Within r2SCAN shifted to the HSE06 gap, AgBiIn4S8 (R3m) is found to have a calculated blueshift of the absorption onset from the bandgap of 0.47 eV, a direct optical absorption onset E_onset at 10 μm⁻¹ of 2.85 eV, an α at 589 nm (direct transitions only) of 1.3 per μm and a photovoltaic efficiency limit of a 0.5 μm film from direct optical transitions of 12.2 %.

Within DFT-r2SCAN, CaCo2Si3 (Cmcm) is found to have a partial DOS of Ca 3d states at E_F per eV and Ca atom of 0.22, a partial DOS of Co 3d states at E_F per eV and Co atom of 0.48 and a partial DOS of Si 3p states at E_F per eV and Si atom of 0.16.

SrAgSF (P4/nmm) was studied in r2SCAN shifted to the HSE06 gap, where its calculated blueshift of the absorption onset from the bandgap equals 0.03 eV, its direct optical absorption onset E_onset at 10 μm⁻¹ equals 3.91 eV, its α at 589 nm (direct transitions only) equals 0.00 per μm and its photovoltaic efficiency limit of a 0.5 μm film from direct optical transitions equals 14.9 %.

C12H8CoN4 (C2/c) was studied in r2SCAN+rVV10, where its magnetic moment equals 0.00 μB per atom.